Calculated properties

As1 Na1 Zn1 (P4/nmm, #129) by r2SCANh -> V/N 20 Å^3/atom
Cr1 Fe1 H2 O4 (P21/c, #14) by r2SCAN -> V/N 8 Å^3/atom
C2 Ga1 Ta3 (P63/mmc, #194) by r2SCAN -> V/N 13 Å^3/atom
In1 Li1 Rh1 (Pmmm, #47) by r2SCAN -> V/N 19 Å^3/atom